Formula, System, Functional, Result
aqueous [Sn(C2O4)(OH)4]²⁻, "octahedral, singlet, ligand bound by 2 carboxyl O; ligand, in any protonation state: oxalate", ωB97M-V/SMD//B3LYP-D4 with no outer waters, Wiberg bond index (WBI) for Sn–O(carboxyl) 0.33; Sn–hydroxido Wiberg BO 0.56
aqueous species Sn(C2H4NO2)(H2O)2⁺, "distorted seesaw, singlet, ligand bound by 1 amine N and 1 carboxyl O; ligand, in any protonation state: glycinate", ωB97M-V/SMD//B3LYP-D4 with no outer waters, Wiberg bond index (WBI) for Sn–O(carboxyl) 0.41; Sn–N(amine) Wiberg bond index 0.44; minimum Sn–water Wiberg bond order 0.19; largest Sn–O(water) Wiberg bond index 0.33